Calculated properties

Compound, Symmetry, Functional, Remark, Bi2OSe2–Sb2OSe2 mixing energy (Cmc21 endmembers as reference) [meV per atom]
Bi3SbO2Se4, #8, HSE, doubtful: it includes the strain energy of another functional's geometry, -18.86